Calculated properties

crystal  symmetry  case  theory  remark  result  observed
HfO2  Pca21  F on O's site next to a vacancy of O, in its lowest form at each charge  DD-r2SCAN  not checked against measurements  (0/-1) thermodynamic transition level above the valence band edge 5.79 eV; pressure derivative of the (0/-1) level position above the valence-band maximum 12 meV/GPa; pressure coefficient of the (0/-1) transition level relative to the conduction band, as depth below the CBM -1 meV/GPa  -
wurtzite aluminum nitride  P6₃mc  potassium-on-aluminum substitution, energetically preferred configuration in each charge state  DD-r2SCAN  the spin is unsure; not checked against measurements  (0/-1) thermodynamic transition level above the valence band edge 2.27 eV; pressure derivative of the (0/-1) level position above the valence-band maximum 3 meV/GPa; pressure coefficient of the (0/-1) transition level relative to the conduction band, as depth below the CBM 41 meV/GPa  -
3C-silicon carbide  F4̄3m  fluorine-on-carbon substitution, energetically preferred configuration in each charge state  hybrid DFT (HSE06)  not checked against measurements  (+3/+2) thermodynamic transition level above the valence band edge 1.10 eV; pressure derivative of the (+3/+2) level position above the valence-band maximum 3 meV/GPa; pressure coefficient of the (+3/+2) transition level relative to the conduction band, as depth below the CBM -5 meV/GPa  -
diamond cubic Si  Fd-3m  Ta on Si's site, in its lowest form at each charge  DFT (r2SCAN)  -  (0/-1) thermodynamic transition level above the valence band edge 0.49 eV; pressure derivative of the (0/-1) level position above the valence-band maximum -5 meV/GPa; pressure coefficient of the (0/-1) transition level relative to the conduction band, as depth below the CBM -13 meV/GPa  Si (Fd-3m): defect level below the conduction band 0.22 eV (for Ta, acceptor)
zinc blende cadmium sulfide  F4̄3m  ruthenium-on-cadmium substitution  DD-RSH-CAM  less sure for a partly filled d or f shell; a charge may not be stable  (+2/+1) thermodynamic transition level above the valence band edge 0.89 eV; (+2/+1) thermodynamic transition level below the conduction band edge 1.79 eV; (+1/0) thermodynamic transition level above the valence band edge 0.90 eV; (+1/0) thermodynamic transition level below the conduction band edge 1.78 eV  -
N on O's site in amorphous InGaZnO4 of low density (5.53 g/cm³)  -  at an O site originally bonded to Ga at 1.83 Å, Zn at 1.98 Å, In at 2.16 Å, Zn at 2.49 Å  DFT (r2SCAN)  a learned potential made the glass; not checked against measurements, and a related check on crystals missed; one site in one model  (+1/-1) thermodynamic transition level above the valence band edge 0.47 eV  -
ordered Hf₀.₅Zr₀.₅O₂  Cmmm  hydrogen at an interstitial site  DD-RSH-CAM  a lower state may be missing; the carriers may be the host's own; this method missed its lab check  (+1/-1) thermodynamic transition level above the valence band edge 5.02 eV; (+1/-1) thermodynamic transition level below the conduction band edge 1.43 eV  -
monoclinic ZrO2  P21/c  interstitial F, net spin 2 μB at charge +1 and 1 μB at charge 0, in a metastable form at charge 0  HISS  the same atoms are lower as another defect; the host itself traps this carrier about as well; this method missed its lab check  (+1/0) thermodynamic transition level above the valence band edge 1.19 eV; (+1/0) thermodynamic transition level below the conduction band edge 4.95 eV  -
C  Fd-3m  Nb on C's site, in its lowest form at each charge  DD-r2SCAN  -  (0/-1) thermodynamic transition level above the valence band edge 3.75 eV; pressure derivative of the (0/-1) level position above the valence-band maximum 2 meV/GPa; pressure coefficient of the (0/-1) transition level relative to the conduction band, as depth below the CBM 4 meV/GPa  -
germanium-I  -  substitutional gold dopant  hybrid DFT (HSE06)  an unsure finite-size correction; spin-orbit coupling matters here, and is left out; less sure for a partly filled d or f shell; this method missed its lab check  (0/-1) thermodynamic transition level above the valence band edge 0.32 eV; (0/-1) thermodynamic transition level below the conduction band edge 0.43 eV  Ge (Fd-3m): defect level above the valence band 0.15 eV (for Au, acceptor), defect level below the conduction band 0.19 eV (for Au, acceptor)
beta-silicon nitride  -  silicon antisite on the nitrogen site next to hydrogen at an interstitial site, energetically preferred configuration in each charge state  DD-r2SCAN  the pair may not be bound; not checked against measurements  (0/-2) thermodynamic transition level above the valence band edge 5.15 eV; pressure derivative of the (0/-2) level position above the valence-band maximum -9 meV/GPa; pressure coefficient of the (0/-2) transition level relative to the conduction band, as depth below the CBM 23 meV/GPa  -
Cl_S in free-standing monolayer 1T-SnS₂  -  -  dielectric-dependent range-separated hybrid r2SCAN  a shallow level, mostly set by the cell's size; depends on the cell's size; such values missed their lab check  (+1/0) thermodynamic transition level above the valence band edge 2.69 eV; (+1/0) thermodynamic transition level below the conduction band edge 0.90 eV; absolute (+1/0) transition level (vacuum level = 0) -5.34 eV  -